First-principles data

We ran MGGAC on C6H8N3O5Re in P-1 (remark: doubtful) and found that its electron effective mass m* is 7.28 m₀.
We ran DFT-PBEsol on PbMg2Cl6 in P-31m (+3% biaxial strain in the (0001) plane) and found that its electron effective mass m* is 0.80 m₀.
When Li2Ba2SbBi in P-6m2 (+3% shear strain between [0001] and [11-20]) is calculated with DFT (LDA) (remark: doubtful), the electron effective mass m* is 0.30 m₀.
We ran DFT-PBEsol on VGaCu2S4 in I-4 (remark: doubtful: the gap is so narrow that the bands may be inverted) and found that its electron effective mass m* is 1.38 m₀.
When PdTl2F3Br in Amm2 is calculated with DFT-PBEsol, the electron effective mass m* is 0.83 m₀.
We ran WC on ZnAu2SiS4 in I-4 and found that its electron effective mass m* is 0.13 m₀.
When C14H18Br2N2Pd in P-1 (at 6 GPa) is calculated with HSE06+D3(BJ), the electron effective mass m* is 2.11 m₀.
When Ag2AlGaSe4 in I-4 is calculated with DFT-PBEsol, the electron effective mass m* is 0.08 m₀.
When rhombohedral S in R-3 (+0.75% biaxial strain in the (0001) plane) is calculated with DFT (LDA), the electron effective mass m* is 0.63 m₀.
When TiCa4Ba2O8 in I4/mmm is calculated with DFT-r2SCAN, the electron effective mass m* is 1.14 m₀.
When CdSe in R3m is calculated with mBJ, the electron effective mass m* is 0.17 m₀. Experimentally, CdSe (phase not stated) has an electron mass of 0.13 m_e (4 K).
When C32H22CuN8O4S4 in P1 (at 2 GPa) is calculated with rVV10+SOC (remark: doubtful: the gap is so narrow that the bands may be inverted), the electron effective mass m* is 2.37 m₀.
When C14H6Br2O2 in P-1 is calculated with DFT (LDA) (remark: doubtful), the electron effective mass m* is 2.97 m₀.
We ran DFT-HSE06 on GeBi2Te4 in R-3m (+2% biaxial strain in the (10-10) plane) (remark: doubtful) and found that its electron effective mass m* is 0.13 m₀.
When CIN in R3m (at 4 GPa) is calculated with r²SCAN+D3(BJ)-ATM+SOC (remark: doubtful), the electron effective mass m* is 0.81 m₀.
We ran mBJ on Ca3GeO5 in I4/mcm and found that its electron effective mass m* is 0.57 m₀.
When Zn3SeTe2 in C222 (-0.75% biaxial strain in the (001) plane) is calculated with GLLB-SC, the electron effective mass m* is 0.07 m₀.
When C4H10N2O4 in P2_12_12_1 (-1% biaxial strain in the (001) plane) is calculated with HSE06+D3, the electron effective mass m* is 3.01 m₀.
When AlLiSe2 in R3m is calculated with PBEsol+D3(BJ), the electron effective mass m* is 0.18 m₀.
We ran TM on B2Al3N4P in I-4m2 and found that its electron effective mass m* is 0.40 m₀.
When FeBeSi in I4mm is calculated with mBJ, the electron effective mass m* is 1.48 m₀.
When Tl2TeCl4Br2 in I4/mmm is calculated with DFT-r2SCAN, the electron effective mass m* is 0.51 m₀.
We ran DFT-PBEsol on B-Ta2O5 (-4.5% uniaxial strain along [100]) and found that its electron effective mass m* is 1.23 m₀.
We ran DFT-r2SCAN on MnCd4Se4Te in I-4 and found that its electron effective mass m* is 0.09 m₀.